r²SCAN+rVV10 predicts that the etch step (*O)3Si(CH3) + HF(g) + H2O(g) → (*O)2SiF(CH3) + *OH + H2O(g) (HF breaking the Si-O back bond, with H2O as the proton's relay) on amorphous SiO2 with 4.1 Si-CH3 per nm² (at the Si that starts bonded to O at 1.61, O at 1.64, O at 1.66 and C at 1.84 Å, whose 1.66 Å bond breaks, 1.45 nm² cell) (remark: may include the release of crowding strain; one patch of a glass that a learned potential made; one site of one small amorphous model) has a new Si-F bond length in the product of 1.59 Å and a new O-H bond length in the product of 0.96 Å. r²SCAN+rVV10 gives the etch step (*N)2(*NH)Si(OH) + HF(g) → (*N)(*NH)SiF(OH) + *NH (HF breaking the Si-N back bond (to *N)) on (0001) face of beta-Si₃N₄ carrying 6.0 NH₂ and 6.0 NH groups per square nanometer (computational cell spanning 1.50 nm² in the surface plane) a new Si-F bond length in the product of 1.61 Å and a new N-H bond length in the product of 1.02 Å. r²SCAN+rVV10 predicts that the etch step (*Si)2(*SiH)SiF + HF(g) + H2O(g) → (*Si)2SiF2 + *SiH2 + H2O(g) (HF breaking the Si-Si dimer bond, with H2O as the proton's relay) on Si(100)-(2×1):H with one H on each dimer atom (simulation cell with a 1.18 nm² cross-section parallel to the surface) has a new Si–F bond length in the product of 1.60 Å and a new Si–H bond length in the product of 1.48 Å.